1. C₁₃H₁₁N₃O₅ (space group P2₁): r²SCAN+rVV10 smallest carbon–carbon separation d_min 1.37 Å
2. LaBi (space group Fm-3m): r²SCAN+rVV10 Bi 6p-band center vs. EF (occupied states) -1.68 eV
3. NiRe2O8·4H2O (space group P-1): r²SCAN+U+rVV10 C11 43.5 GPa, C12 21.4 GPa, C13 22.5 GPa, C22 29.9 GPa, C23 14.8 GPa, C33 45.4 GPa
4. perovskite PrCrO₃: r2SCAN mean combined spin moment of each Cr atom and the polarization it induces 2.93 μ_B
5. CaIr2Zn3 (space group P6/mmm): r2SCAN number of electrons in occupied 5d states per Ir atom 8.6, Ir 5d-band center vs. EF (occupied states) -2.29 eV, number of electrons in occupied 3d states per Zn atom 10, Zn 3d-band center vs. EF (occupied states) -7.20 eV
6. Sr₅Ti₂N₆ (space group C2/c): r2SCAN calculated volume deformation potential of the minimum direct band gap -5.47 eV, K 69.5 GPa
7. Al₁₁O₁₅N (space group P1): HSE06 calculated band gap with SOC 5.96 eV
8. LuRhF₆ (space group Fm-3m): r2SCAN distance to the convex hull 72 meV per atom, E_coh 4.91 eV atom⁻¹, density ρ 4.76 g/cm³
9. Pd4Sb (space group I4/m): r2SCAN ⟨ε2^inter⟩ (800–2500 nm) 31
10. Ta₄BTe₅ (space group C2/m): r2SCAN heat of formation -0.47 eV atom⁻¹
11. Mn6Co5Ru (space group Immm): r2SCAN average Bader volume of Mn 10.5 Å^3, average Bader volume of Co 12.5 Å^3, average Bader volume of Ru 16.5 Å^3
12. TiMnNi₂Pt₂Al₂ (space group P-4m2): r2SCAN imaginary part of the interband dielectric function at 3 eV 14, imaginary part of the interband dielectric function at 5 eV 8.4
13. Y₃ScRh₄ (space group P4/mmm): r2SCAN worst-axis resistivity scaling figure of merit ρ0 × λ 16.8 ×10⁻¹⁶ Ω m²
14. NbAuZn (space group P4/nmm): r2SCAN smallest zinc–zinc separation d_min 2.66 Å, Au–Zn nearest-neighbor distance 2.75 Å, smallest niobium–niobium separation d_min 2.88 Å
15. Pd₂S₃ (space group Cmcm): r²SCAN+rVV10 mean Bader charge on palladium atoms 0.34 e, mean Bader charge on sulfur atoms -0.23 e
16. elpasolite Cs₂LiEuCl₆: r²SCAN+rVV10 calculated energy gap 0.34 eV